Pd2Ni3, film with its surfaces parallel to the (100) planes, t_film ≈ 7 Å, surface ∥ parent {211}_cubic, outermost Pd → In by DFT (PBE) -> magnetic moment 0.36 μB per atom
Fe2Co21B6 [Fm-3m, cubic] by AM05 -> density of states within about 0.4 eV of the Fermi energy 1.092 states/eV per atom, spin polarization P close to the Fermi level -50.91 %, maximum site-projected spin moment 2.794 Bohr magnetons
TiMoTe4 [P-6m2, hexagonal], Sb on the Te site (next to 3 Mo), 25% Sb doping, +1.5% biaxial strain in the (0001) plane by rev-vdW-DF2 -> a 3.691 Å, lattice parameter c 13.38 Å, mean dopant-site bond length (CN = 3) 2.756 Å, volume change per atom -1.730 %
Ca4Se3O [Pm-3m, cubic] by MACE-MPA-0 (machine-learned potential) -> heat of formation -2.05 eV per atom